Compound	Case	Method	net spin moment [μB/atom]
monoclinic nickel tungstate	+1.5% [010] uniaxial strain	mBEEF	0.3